Simulation summary

Within HSE06 (partly with r2SCAN force constants) + T-matrix and Boltzmann transport, F in an interstitial position in cubic boron nitride (q = +1, n_def = 1 × 10²⁰ cm⁻³, no scattering by free carriers) (remark: the same calculation in r2SCAN missed its lab check on dopants that give free carriers; the defect's scattering is probably a little low; from a small supercell, whose images affect the defect strongly) is found to have a lattice thermal conductivity at 300 K with defect scattering from force-constant changes only (defect mass neglected) of 525 W/(m K).
Within HSE06 (partly with r2SCAN force constants) + T-matrix and Boltzmann transport, Zn on Si's site in β-Si3N4 [P63/m] (charge -2, no free-carrier scattering, 1e20 defects/cm³) (remark: the same calculation in r2SCAN missed its lab check on dopants that give free carriers; the defect's scattering is probably a little low; may not be converged in the phonon mesh; this method makes the pure crystal's conductivity far too high) is found to have a lattice thermal conductivity perpendicular to the c axis at 300 K of 62.3 W/(m K) and a lattice thermal conductivity along the c axis at 300 K of 108 W/(m K).